Simulation summary

r2SCAN with semicore states predicts that an In atom (bonded to 7 O at 2.11 to 2.46 Å) in amorphous In-Ga mixed oxide with a molar In-to-Ga ratio of 2:1 (non-defective cell, melt-quench realization 5) (remark: such values missed their lab check, which had only other elements; a learned potential made the glass) has a C_Q (e²qQ/h) of ¹¹⁵In of 131 MHz.